With r²SCAN, we obtain for Cs3ZnInSn3 (P21/m) a cell volume per atom of 44.3 Å³ per atom.
Calculations on NbAuSn2 (R-3m) with r²SCAN yield a cell volume per atom of 20.7 Å³ per atom.